DFT results

According to PBEsol on r2SCAN+rVV10 geometries, perovskite-phase CaTiO₃ with 1 indium and 1 niobium co-substituted for titanium in every 8 formula units (zero-stress geometry in P1, lowest-energy atomic arrangement found, axes chosen so that a_pc ≤ b_pc ≤ c_pc) (remark: not checked against measurements) has a mean Born effective charge Z*_aa of Ca of 2.40 e, a mean Born charge of calcium in the b direction of 2.44 e, a mean Z*_cc(Ca) of 2.49 e, a mean Born effective charge Z*_aa of Ti of 6.54 e, a mean Born charge of titanium in the b direction of 6.38 e and a mean Z*_cc(Ti) of 6.38 e.